Formula	Space group	Theory	Bare Drude plasma energy [eV]	Lowest bare plasma energy over all polarisations [eV]	Lowest volume plasmon energy E_p [eV]	Localized surface plasmon resonance quality factor −ε_1/ε_2 at 633 nm	Percentage of solar radiation absorbed by an opaque slab [%]	Luminous transmittance of a 10 nm thick film [%]
Mg8RhIr2 intermetallic	Immm, No. 71	r²SCAN	4.41	3.37	13.07	0.32	38	26